Calculations on C8H10N2 (P21/c) (at 2 GPa) with HISS (remark: doubtful) yield an average electron effective mass of 1.38 m_e. With r2SCAN+D3(BJ), we obtain for HBr phase III (+2.4% biaxial strain in the (001) plane) an average electron effective mass of 0.40 m_e. With DFT (r2SCAN), we obtain for MgSnZn2O4 (Pmm2) an average electron effective mass of 0.55 m_e. Calculations on Mg3Pb3Se2Te4 (Cm) with SCAN+rVV10 yield an average electron effective mass of 0.67 m_e. With DFT (r2SCAN), we obtain for GaAlLi2K4P4 (I222) (at 4 GPa) an average electron effective mass of 0.75 m_e. Calculations on InLuO3 (R3c) (on the lattice of LuBiO3) with hybrid DFT (HSE06) yield an average electron effective mass of 0.29 m_e. Calculations on 2H-AlCuO2 (+2.4% uniaxial strain along [11-20], other dimensions held) with mTASK yield an average electron effective mass of 0.72 m_e. With DFT-LDA, we obtain for GaInB2N4 (I-42m) an average electron effective mass of 0.30 m_e. Calculations on Al6S2OSe6 (Imm2) with DFT (PBEsol) yield an average electron effective mass of 0.23 m_e. With DFT (r2SCAN), we obtain for Ca4SbBr5 (C2/m) (+1.5% uniaxial strain along [010]) an average electron effective mass of 0.50 m_e. With DFT (r2SCAN), we obtain for SnAlBa2P (P21/m) (remark: doubtful: the gap is so narrow that the bands may be inverted) an average electron effective mass of 0.46 m_e. With r2SCAN+D3(BJ), we obtain for Zr2Sn3SSe9 (P3m1) an average electron effective mass of 0.47 m_e. Calculations on SnPbS2 (Amm2) with optB86b-vdW yield an average electron effective mass of 0.21 m_e. With DFT (PBEsol), we obtain for AlSiTaO6 (P42nm) an average electron effective mass of 0.91 m_e. With DFT (r2SCAN), we obtain for orthorhombic FeSi2 (-3% biaxial strain in the (010) plane) (remark: doubtful: two programs disagree under PBEsol) an average electron effective mass of 4.43 m_e. With DFT (PBEsol), we obtain for Mg4SrO5 (C2/m) an average electron effective mass of 0.34 m_e.